crystal & system & theory & remark & ΔV$_{vac}$ relative to the unmodified surface, referenced to the bulk-like potential in the slab interior [eV] \\
\hline
amorphous HfO2 with 6.7 OH per nm², after adsorbing 0.8 HCl per nm² & 1.20 nm² cell & HSE06//r²SCAN+rVV10 & a rebuilt layer, which a real surface needn't reach; one patch of a glass that a learned potential made & 0.31 \\